Cu2AuSn2 (P3m1); r2SCAN meta-GGA; theoretical density: 10.04 g/cm3; mean distance to the closest neighbouring atom: 2.628 Å; cell parameter a: 4.467 Å; lattice parameter c: 5.372 Å; mean bond length between the Cu site and its 11 nearest neighbours: 2.810 Å
BiSeCl (P63mc); PET-MAD-S 1.6+D3(BJ) (machine-learned potential); volume per atom: 29.5 Å³/atom
CoPt2NiSi2 (R3m); r2SCAN meta-GGA; D(E) averaged from about 0.2 eV below to about 0.2 eV above E_F: 0.323 states/eV per atom
MnPb2 (I4/mcm); r2SCAN+SOC (remark: not the ground state); computed band-gap energy: 0.00 eV